Computed values

crystal	symmetry	case	method	remark	result
MoReS3Se	Cm	sheet, 2 layers	r²SCAN+SOC	-	mean density of states in a window of roughly ±0.2 eV centred on EF 0.485 states/eV per atom
Pd3Ag4	Immm	-	EAM (force field)	-	B0 133 GPa
KRhSe2	P-3m1	-	DFT-HSE06	-	calculated Eg^dir 2.116 eV
LaScP2	-	(11-20) slab, approximately 12 Å thick, indexed in the unit cell of the ordered structure	vdW-DF3-opt1	-	calculated energy band gap 0.00 eV
Cu2AlBSe4	I-4	(100) surface, 10.8 Å film	HISS+SOC	doubtful: it includes the strain energy of another functional's geometry	surface energy γ 0.96 J/m²
GeSSe	Pmm2	sheet, 1 layer	HISS	-	calculated energy band gap 1.94 eV
Ba2Si	Pnma	(010) surface, 13.2 Å film	HSEsol	-	EA 2.00 eV
MnAl12	Im-3	Si dopant on a Mn site, 1 out of 4	DFT-HSE06	-	mean density of states in a window of roughly ±0.4 eV centred on EF 0.331 states/eV per atom
WPt2Si3	Pmc2_1	-	optB86b-vdW	doubtful: it includes the strain energy of another functional's geometry	formation energy from the elements -0.52 eV atom⁻¹
Cr2Rh5 (001) surface	C2/c	13.5 Å thick layer	DFT-r2SCAN	doubtful	mean density of states in a window of roughly ±0.2 eV centred on EF 1.063 states/eV per atom; spin polarization P close to the Fermi level 34.75 %; highest spin moment of any atom 3.430 μB
Pb4Cd3S5Te2	P1	neutral Pb vacancy (site 1 of 4), 28-atom host supercell, chemical potentials taken from the elemental phases	DFT-HSE06	doubtful: it includes the strain energy of another functional's geometry	E_form 2.08 eV
Hf8Ni6CuAu	Cm	-	DFT-r2SCAN	-	mean nearest-neighbour (NN) distance of gold for a coordination number of 9 2.774 Å; mean nearest-neighbour (NN) distance of copper for a coordination number of 9 2.676 Å
HfIrSn	F-43m	-	DFT-PBEsol	without LO-TO splitting	highest-frequency Γ mode without LO–TO splitting 158 cm^-1
MgPb2SSe2	Imm2	In dopant on a Pb site (site 2 of 2), doped with 10% indium	DFT-HSE06	-	calculated largest energy gap near the Fermi level 0.575 eV; calculated occupied-unoccupied gap 0.000 eV
Ba3SrCu4O8	Cm	-	DFT-PBEsol	-	formation energy from the elements -1.76 eV atom⁻¹
Ca2PtO4	Pbam	(100) surface, 11.4 Å film	DFT-HSE06	-	E_vac − E_VBM 5.19 eV